Calculated properties

Q: What does r2SCAN give for KBaBi2MnFe3O10 [Imm2]?
A: The magnetic moment per atom is 0.00 μB per atom.

Task: estimate the r2SCAN result for the (100) face of GdTi4Fe5 [P4/m, No. 83].
Answer: γ_surf 1.71 J m-2

Task: estimate the AFQMC on cohesion (with the RPA's size correction) result for RaTe3 [P4bm].
Answer: AFQMC atomization energy per atom 3.16 eV per atom and correlation fraction of the cohesive energy (E_coh^corr/E_coh) 59 %

Task: estimate the r²SCAN+rVV10 result for YAgTa2Te6 [Cm, No. 8].
Answer: E_f -0.53 eV per atom

Q: What does r2SCAN give for MnGe [P63/mmc]?
A: The calculated density is 6.50 g/cm³, the energy relative to competing phases is 30 meV per atom, the atomisation energy per atom is 3.68 eV per atom and the density of states at the Fermi level is 0.27 per eV per atom.

Task: estimate the r2SCAN result for TaFe3 [I-42d, No. 122].
Answer: modulus of rigidity (G) 106 GPa and Young's modulus 268 GPa

Task: estimate the r²SCAN+rVV10 result for MgBeB4C4 [Cm, No. 8].
Answer: modulus of rigidity (G) 124 GPa and Young's modulus 298 GPa

Task: estimate the r²SCAN+rVV10 result for CuFe2Au2F14 [P-1].
Answer: atomic volume 15.2 Å3/atom

Q: What does diffusion Monte Carlo on cohesion (with LDA's fixed nodes, against r²SCAN) give for CaMg(BO3)F [Pnma, No. 62]?
A: The cohesive energy correction ΔE_coh from diffusion quantum Monte Carlo is -0.12 eV per atom.

Task: estimate the r2SCAN result for La2PdIrO6 [Pnma].
Answer: atomic volume 13.6 Å3/atom

Task: estimate the r2SCAN result for NiCu6Sn [P4/nmm, No. 129].
Answer: magnetic moment per atom 0.00 μB per atom

Task: estimate the r²SCAN+rVV10 result for fluorite-type PbO2.
Answer: E_f -0.93 eV per atom
In experiments on PbO2 (tetragonal, P42/mnm), the formation enthalpy is -277.4 kJ/mol (298 K).